Computed values

formula  system  functional  remark  result
clean (100)-oriented TiN surface  reaction [C7H8N]* + MoCl5 → Cl* + [C7H8N]MoCl4 at a full inhibitor layer of p-toluidine (bound by toluidine → C7H8N* + ½ H2; 5.6 per nm²), 1.78 nm² cell  optB88-vdW//r2SCAN+rVV10  not checked against measurements; from a constrained structure, not a true saddle; the adsorbed precursor is ionized, so this holds only at about one per cell  ETS − EIS, with the adsorbed state as initial state (IS) 8.16 eV
amorphous HfO2 with 6.7 OH per nm²  reaction Hf(NMe2)4 → HfC8H24N4(H)* (in which the surface's O-H bond parts, with what it took from the surface in brackets; Hf(NMe2)4 = tetrakis(dimethylamido)hafnium) at a full inhibitor layer of dichlorodimethylsilane (bound by SiMe2Cl2 + H* → SiC2H6Cl* + HCl; 3.3 per nm²), less one molecule per cell,, 1.19 nm² cell  rev-vdW-DF2//r2SCAN+rVV10  not checked against measurements; one patch of a glass that a learned potential made  apparent activation energy relative to the separated reactants 0.24 eV; ETS − EIS, with the adsorbed state as initial state (IS) 0.84 eV
methylated a-SiO2 (SiOCH model) with 2.8 Si-CH3 and 1.4 OH per nm²  inhibitor layer of phenylphosphonic acid (bound by PhPO3H2 + OH* → PC6H6O3* + H2O), 1.45 nm² cell  r2SCAN+rVV10  this method missed its lab check on layers' densities and losses; another form might fill its gaps; one patch of a glass that a learned potential made; the slab may have a lower form  saturation density of molecules, until sites are exhausted or further molecules bind over 0.5 eV more weakly than the first 0.7 molecules per nm²
bare W(110)  reaction SiH2(NEt2)2 → SiH(NEt2)2* + H* (SiH2(NEt2)2 = bis(diethylamino)silane) at a full inhibitor layer of butanethiol (bound by BuSH → C4H9S* + ½ H2; 6.1 per nm²), 1.48 nm² cell, gas at 10 Pa  transition-state theory on r2SCAN+rVV10  not checked against measurements; from a constrained structure, not a true saddle; the inhibitors move aside, over an unknown barrier; with estimated vibrations  log10(A / s⁻¹) for the reaction from the adsorbed state at 250 °C 11.5; log10 of the surface reaction rate constant relative to the adsorbed state, k in s⁻¹, T = 250 °C -69.8
bare Ru(0001)  bis(acetylacetonato)dicarbonylruthenium adsorbed on a full inhibitor layer of acetylacetone (enol) (bound by Hacac → C5H7O2* + ½ H2; 2.5 per nm²), 1.57 nm² cell  transition-state theory on r2SCAN+rVV10  not checked against measurements; the adsorbed precursor has a lower state, perhaps behind a barrier; the inhibitors move aside, over an unknown barrier; with estimated vibrations  Arrhenius activation energy Ea,des for desorption of the intact molecule, T = 250 °C 1.30 eV; log10 of the pre-exponential factor for molecular desorption in s⁻¹ at 250 °C 20.4; base-10 logarithm of the rate constant for desorption of the intact molecule in s⁻¹ at 150 °C 4.9; base-10 logarithm of the rate constant for desorption of the intact molecule in s⁻¹ at 250 °C 7.8; base-10 logarithm of the rate constant for desorption of the intact molecule in s⁻¹ at 350 °C 9.8